Computed values

Compound; Space group; System; Theory; Remark; Result
Bi2Si3S9; P63/m; -; DSH; -; calculated band gap 3.1 eV
Zr2TiNb3N6; P3m1; neutral Zr vacancy (site 1 of 2), 48-atom cell, from the pure elements; r2SCAN+rVV10; -; formation energy 3.3 eV
IrAl2; Cmcm; (0 0 1) slab, d_slab = 7.1 Å; PBEsol; -; density of states within about 0.2 eV of the Fermi level 0.453 states/eV per atom
LiTcF6; Fm-3m; neutral vacant Li site, calculated in a cell of 32 atoms; r2SCAN; -; density of states within about 0.4 eV of the Fermi level 1.004 states/eV per atom
Fe4Co2SiGe; P-4m2; -; PBEsol; -; "density 8.439 g/cm³; mean distance to the nearest neighbour 2.409 Å; mean distance from Ge to its 8 nearest neighbours 2.434 Å; mean distance from Si to its 8 nearest neighbours 2.400 Å"
Co4PtNi; Pmm2; (1 1 0) slab, d_slab = 4.1 Å; HSE06; -; net magnetic moment 1.6 μB/atom
Mg2CrAl3S8; R-3m; neutral Mg-on-Al antisite, 28-atom cell; HSE06; -; "calculated widest gap near the Fermi level 2.112 eV; calculated gap between filled and empty levels 0.000 eV; net spin moment of the cell 5 μB; largest spin moment on one atom 2.991 μB"
Ir2AuZn3; P4/mmm; Zn-site Mg (next to 4 Au, 4 Ir and 6 Zn), sublattice concentration 1/12; r2SCAN; -; "lattice constant a 3.100 Å; lattice constant c 8.894 Å; mean distance from the doped site to its 14 nearest neighbours 2.851 Å; change in volume per atom 0.673 %"
YZnAsO; R-3m; (11-20) surface, 5.9 Å film; LDA; doubtful: it includes the strain energy of another functional's geometry; surface energy 1.1 J/m2
Ag8Cu4Al15In; R3m; -; r2SCAN; -; "lattice constant a 5.825 Å; lattice constant c 45.28 Å"
HfNb2CN2; I4mm; (110) surface, 6.7 Å film; v2-sregTM; -; density of states within about 0.2 eV of the Fermi level 0.368 states/eV per atom
Pd3NiCu2; P4/mmm; (110) surface, 8.3 Å film; PBEsol; -; "mean distance to the nearest neighbour 2.527 Å; distance between the film's outermost nuclei 6.199 Å; shortest distance between two atoms 2.500 Å"
ScAgP2O7; C2; -; HSE06; -; "calculated widest gap near the Fermi level 4.875 eV; calculated gap between filled and empty levels 4.875 eV"
Sc6IrAg5; Cmmm; (0 1 0) slab, d_slab = 14.3 Å; MVS; -; density of states within about 0.2 eV of the Fermi level 0.783 states/eV per atom
In2AlN3; P-3m1; (11-20) slab, d_slab = 9.4 Å; HSE06; -; calculated smallest direct gap 0.217 eV
Cu3BiS4; Pmn2_1; -; r2SCAN+D3(BJ)-ATM; -; density of states within about 0.4 eV of the Fermi level 0.645 states/eV per atom
ScRh4Ga3; R-3m; -; r2SCAN; -; density of states within about 0.2 eV of the Fermi level 0.280 states/eV per atom
RaAgSF; P4/nmm; (1 0 0) slab, d_slab = 6.4 Å; HISS+SOC; -; electron affinity 1.9 eV
Au4As4SeS3; P1; -; rev-vdW-DF2; doubtful: the cell and its end members may not have kept one structure; energy of mixing from AuAsS and AuAsSe in the Pca21 structure 1.199 meV/atom
BaGa2Se4; Cccm; -; PBEsol; -; mean electron effective mass 0.35 m_e
AgHgSBr; Pmma; P substituting for S, 1 in 8; LDA; -; "calculated widest gap near the Fermi level 0.901 eV; calculated gap between filled and empty levels 0.000 eV"
La2AsTe; R-3m; -; LDA; -; density of states within about 0.4 eV of the Fermi level 0.451 states/eV per atom
orthorhombic perovskite barium titanate; -; Ti-site Ag, sublattice concentration 1/8; r2SCAN; -; "lattice constant a 3.980 Å; lattice constant b 5.730 Å; lattice constant c 5.750 Å; mean distance from the doped site to its 6 nearest neighbours 2.106 Å; change in volume per atom 0.700 %"
AlBiTaNbO8; P2; -; r2SCAN; -; "hole mass (harmonic mean over directions) 1.014 m_e; median energy of the optical transitions 7.147 eV"
Sc3ZrCo8; R3m; Sc-site Hf (next to 12 Co, 1 Sc and 3 Zr), sublattice concentration 1/9; r2SCAN; -; substitution energy -0.1 eV
InGa5Se5S; Cm; neutral Se interstitial, calculated in a cell of 36 atoms; r2SCAN+D3(BJ); -; largest shift of a host atom 1.127 Å
ordered PdGe0.5Si0.5; P4mm; -; PBEsol; -; bulk modulus 158 GPa
Hf3Rh2Al3; P-62m; In substituting for Al, 1 in 9; r2SCAN; -; substitution energy 0.2 eV
ScZrZn3; Cmcm; (0 1 0) slab, d_slab = 12.7 Å; r2SCAN; -; work function 3.1 eV
SrPbHf2O6; Imm2; -; ωB97X; -; "calculated widest gap near the Fermi level 9.424 eV; calculated gap between filled and empty levels 9.424 eV"
Pd8SbTe2; C2/m; (1 0 0) slab, d_slab = 21.4 Å; PBEsol; -; calculated band gap 0.0 eV
TaRh2; Cmmm; (0 1 0) slab, d_slab = 11.9 Å; HSE06; -; calculated band gap 0.0 eV